Calculated properties

clean silicon (001) surface with a 2×1 reconstruction, reaction PCl3(g) → PCl2* + Cl* (dissociative adsorption; the two halves go to opposite ends of two neighbouring dimers) at whichever two nearby dimer atoms give the lowest path (bare Si and bare Si), 2.36 nm² cell by r2SCAN+rVV10 -> length of the newly formed P-Si bond in the product 2.42 angstrom, length of the newly formed Cl-Si bond in the product 2.08 angstrom